Simulation summary

Within rev-vdW-DF2, GaAl3In2Te5Se in Cm, No. 8 is found to have a ΔH_f of -0.39 eV/atom.